Calculated properties

Ga₂AlAs₃(100) surface (space group Imm2), 10.1 Å slab by DFT (PBEsol) → ionization potential (IP) 5.09 eV